Q: What does PBEsol give for the band of the Si-O stretch of OH bonded to Si (mixed with the bend of OH bonded to Si; motion of the slab's own bonds; the higher in wavenumber of 2 such; one mode per cell) at the reacting site before the step O-SiMe3* + SiH2Cl2 → O-SiH2Cl* + SiMe3Cl (earlier: SiMe3(NMe2) binds at O-H and loses NMe2 as HNMe2) on OH-terminated α-cristobalite SiO₂(101) with 4.9 single Si-OH groups per nm² (supercell cross-section 1.6 nm²) (remark: not checked against measurements; rough, from few k-points)?
A: The infrared intensity per cell, sum of the two in-plane polarizations is 39 km/mol.

Q: What does r2SCAN+rVV10 with HSE06 band edges give for Ag on Al's site in AlSb (space group F-43m) (with the pure elements as reservoirs) (remark: not checked against measurements)?
A: The formation energy with the Fermi level at midgap is 1.80 eV and the lowest-formation-energy charge state at midgap is -2 e.

Q: What does HSE06 ΔSCF on r2SCAN geometries give for an O atom (neighbours Zn at 1.99 Å (which has 4 O), In at 2.09 Å (6 O), In at 2.11 Å (4 O), In at 2.22 Å (6 O); 3.51 Å from the defect) at an O vacancy (charge 0; the missing O was bonded to 3 In; nearest metals In at 1.7 Å, In at 2.1 Å, In at 3.4 Å, In at 3.6 Å and In at 3.8 Å) in amorphous ternary oxide containing indium and zinc in a mole ratio of 2 to 1 (remark: not checked against measurements; a learned potential made the glass; it may ionize in a larger cell)?
A: The core-electron binding energy shift ΔCEBE of O 1s from the O mean in the defect-free film is -0.25 eV.

Task: estimate the r2SCAN ΔSCF on r2SCAN+rVV10 geometries result for a Cl atom (bonded to W) of intact adsorbed WCl6 on hydroxylated monoclinic HfO₂ (1̄11) facet with 2.3 terminal OH and 2.3 μ-OH groups per nm² (adsorption density 0.76 nm⁻²) (remark: not checked against measurements; at best metastable, as a reacted form is lower; a bond of the surface opens; less sure, as electrons probably drifted into a level that the hole pulls down).
Answer: Cl 2p3/2 core-electron binding energy shift (ΔCEBE) relative to Cl bound to W in an isolated WCl₆ molecule -2.07 eV and final-state term of ΔBE(Cl 2p3/2) vs. gas-phase WCl₆ (reference Cl bonded to W) -0.95 eV

Task: estimate the r2SCAN+rVV10 result for an unsupported 6-cation-layer ZrO₂ (001) slab cleaved from the monoclinic P21/c phase (2×1 cell, bare, 1 Ti_Zr per 54 Å² cell, dopants in the second cation layer) (remark: this method missed its lab check).
Answer: dopant segregation energy from the center of the film (negative when segregation is favored) -0.220 eV per Ti

Task: estimate the PBE0-D3(BJ)/SMD//B3LYP-D4 result for the aqueous oxidation of the Ge-H bond of GeH(SiH₃)₂-H (a SiGe cluster model) by H₂O₂ with F⁻ (+3 explicit H2O, [preassociated etchant] = 1 M, one-step oxidation) (remark: this method missed its lab check; the change with temperature is unreliable; B3LYP-D4 and ωB97M-V disagree, so the saddle may be misplaced; ωB97M-V's barriers for Ge and SiGe are far above those from measured etch rates).
Answer: base-10 logarithm of the per-bond Eyring rate in s⁻¹ at 80 °C and a pre-associated etchant concentration of 1 mol L⁻¹ -7.8

Q: What does HSE06 give for a Si–Si defect pair (Si_Ga–Si_Ga) in zinc-blende gallium phosphide (space group F4̄3m, no. 216) (energetically preferred configuration in each charge state) (remark: not checked against measurements)?
A: The minimum principal component of the elastic dipole tensor for q = 0 (positive = expansive) is -6.6 eV, the P2 (q = 0), elastic dipole tensor eigenvalue with P1 ≤ P2 ≤ P3 (positive for expansion) is -4.8 eV and the P1 in the 0 charge state (elastic dipole principal values ordered P1 ≥ P2 ≥ P3, positive for dilatation of the crystal) is 1.2 eV.

Task: estimate the HSE06-D3(BJ) on r2SCAN+rVV10 geometries result for one Se atom on free-standing monolayer h-BN, 21.8° tilt grain boundary (pentagons and heptagons, B–B bonds) (after relaxation the defect differs on its two sides, one called upper) (remark: r2SCAN+rVV10 missed the one such barrier measured; bonds of the sheet break open; the atom probably desorbs more easily than it passes; partly strain, at r2SCAN+rVV10's lattice constant).
Answer: top-to-bottom penetration barrier from the landing site 5.64 eV and Eb (from below, from the landing site) 4.84 eV

Q: What does ωB97X-D3(BJ) give for the transition state of the gas-phase ligand exchange MoO2(acac)2 + BH3 → MoH(O)2(acac) + BH2OC(CH3)(CHC(CH3)(O)) (singlet path, step 2 of 2; acac: acetylacetonate)?
A: The B–O separation for the bond created by the reaction is 1.39 Å and the Mayer bond index of the B-O bond that the reaction creates is 1.12.

Q: What does DD-PBE0 on HSE06 geometries give for interstitial Si in 4H-SiC (space group P63mc) (4H polytype, charge +1, spin 1/2, about C1 symmetry, nucleus: C with 5 Si at 1.86 to 2.04 Å, 2.0 Å from the atom with the most spin) (remark: this charge is never the stable one; probably depends on the cell's size; sensitive to the k-mesh; rough, as it's sensitive to the k-mesh)?
A: The isotropic ¹³C hyperfine coupling constant is 68.3 MHz and the ¹³C anisotropic hyperfine parameter b (A∥ = a + 2b) is -0.98 MHz.

Q: What does r2SCAN+rVV10 give for a CuInP2S6-type monolayer of CuBiP2Se6 (second-lowest form kept from a search in a 2×1 cell, on the polar form's lattice, space group P21) (remark: not checked against measurements; only roughly relaxed, and may have returned to the polar or another known form)?
A: The energy difference from the polar phase is -31 meV per 10-atom cell, the magnitude of the dipole potential step across it is 0.00 V and the vertical centre-to-centre distance between the highest and lowest atoms is 4.35 Å.

Q: What does r2SCAN+rVV10 give for the band of the antisymmetric deformation of CH3 bonded to three Ru (2 modes per cell) at the reacting site after the step AlMe2(OiPr) → AlMe(OiPr)* + Me* on bare Ru(0001) (1.0 nm² cell) (remark: such values missed their lab check in r2SCAN+rVV10; the product may have lower forms)?
A: The intensity-weighted average harmonic wavenumber is 1310 1/cm and the harmonic frequency ω of the deuterated analog (D for H) is 952 1/cm.

Task: estimate the PBEsol on r2SCAN geometries result for an Rh atom inserted into amorphous TiSi₂O₆ (charge q = +1, EF − E_VBM = Eg/2, mean of the per-cell minimum-energy sites) (remark: not checked against measurements; a learned potential made the glass; the glass settled further in some cells; this method may prefer other sites).
Answer: solution energy relative to bulk Rh 2.50 eV and incorporation energy relative to an isolated Rh atom -4.17 eV

Q: What does G0W0@ωB97X-D3(BJ)//ωB97X-D3(BJ) give for gaseous ZnH(tBu) (name: (tert-butyl)hydridozinc)?
A: The negative of the energy of occupied level 1 relative to vacuum, counted from the highest, degenerate levels grouped is 8.8 eV.

Q: What does HSE06 on r2SCAN geometries give for C_i at the threading screw dislocation (b = c) in hexagonal aluminum nitride (AlN) (space group P6₃mc, no. 186) ([0001] Burgers vector, [0001] line, energetically preferred core among those found, defect–defect distance along the line 10.0 Å) (remark: the same calculation in r2SCAN missed its lab check in Si; the core shifts or is rebuilt, so it depends on the defects' spacing)?
A: The segregation energy to the dislocation with EF at VBM + 1.8 eV, sign chosen so that positive means attraction is 6.20 eV and the segregation energy to the dislocation with EF at VBM + 3.94 eV, sign chosen so that positive means attraction is 6.44 eV.

Task: estimate the DD-PBE0 result for H interstitial in amorphous In-Sn-O (In:Sn = 5:1) (model 1 (155 atoms/cell), Fermi level at EC, reservoir ½H₂) (remark: a learned potential made the glass; not checked against measurements; includes a lasting rearrangement of the glass).
Answer: defect formation energy at the lowest-energy site (q = -1, OH beside two trapped electrons) 0.36 eV